Simulation summary

Formula; Space group; Case; Method; Remark; Result
CdCON2H4Cl2; P-1; indium substituting for cadmium (InCd); r²SCAN+rVV10 with HSE06 band edges; further charges may be stable; "(+/-) transition level above the valence band 3.44 eV; (+/-) transition level below the conduction band 1.82 eV"
rocksalt magnesium monoxide; -; scandium substituting for magnesium adjacent to a vacancy on the magnesium sublattice (ScMg–VMg); DFT (r2SCAN); -; "(2+/+) double donor level above the valence band -0.41 eV; (+/0) donor level above the valence band -0.08 eV; acceptor ionization energy (0/-) 0.29 eV"